An O dangling bond (backed by one Si) (charge -1; 1.5 Å into the amorphous SiO2 from the interface; nearest its centre are O at 0.0 Å, H at 1.4 Å and Si at 1.6 Å) in a stack of amorphous SiO$_{2}$ film on a monolayer of MoS$_{2}$ was studied in PBEsol on HSE06+D3(BJ) geometries (remark: atoms' shifts narrowly missed their lab check; one small model of the interface), where its initial-state S 2p binding energy shift due to the defect, for a single atom 4.2 Å from the defect centre equals -0.38 eV, its initial-state Si 2p binding energy shift due to the defect, for a single atom 4.2 Å from the defect centre equals -0.74 eV and its initial-state O 1s binding energy shift due to the defect, for a single atom 4.4 Å from the defect centre equals -0.64 eV.